Simulation summary

marcasite FeS$_{2}$, +2% biaxial strain in the (001) plane
functional: r²SCAN
hole effective mass m$_{h}$* harmonically averaged over directions: 0.806 m0
ΔE vs. the undeformed cell: 11.52 meV atom⁻¹
mean biaxial stress (tension positive): 6.781 GPa

AuSbTe$_{2}$ (R3m)
functional: GGA-PBE
lattice parameter along the a axis: 4.265 Å
c: 21.21 Å
ρ$_{calc}$: 8.558 g cm⁻³
average nearest-neighbour interatomic distance: 2.918 Å
smallest first-neighbour distance of tellurium: 2.831 Å
maximum first-shell bond length around tellurium: 3.330 Å

ordered Mg$_{0.2}$Zn$_{0.8}$O (R3m), +1% biaxial strain in the (10-10) plane
functional: GGA-PBEsol
hole effective mass m$_{h}$* harmonically averaged over directions: 0.521 m0
ΔE vs. the undeformed cell: 1.276 meV atom⁻¹
mean biaxial stress (tension positive): 1.864 GPa

Br$_{2}$PPb$_{2}$Rb (P$\bar{6}$m2), -2% biaxial strain in the (0001) plane
functional: GGA-PBE
remark: without LO-TO splitting
highest phonon wavenumber at q = 0 (without LO–TO splitting): 215 cm^-1

CdPbSSe (R3m), +1.5% biaxial strain in the (11-20) plane, other dimensions held
functional: GGA-PBE
calculated energy gap: 0.64 eV

ordered Hf$_{0.5}$Zr$_{0.5}$O$_{2}$ (R$\bar{3}$m)
functional: HSE06@PBE
calculated energy gap: 5.53 eV

scandium zinc tin oxide Sc$_{2}$ZnSnO$_{6}$ (P$\bar{6}$m2)
functional: GGA-PBEsol
calculated energy gap: 0.37 eV

rubidium beryllium iron fluoride RbBe$_{3}$FeF$_{9}$ (P1)
functional: r²SCAN
calculated gap between occupied and unoccupied bands at the sampled k-points (may overestimate the band gap, reported as 0 below 0.1 eV): 1.29 eV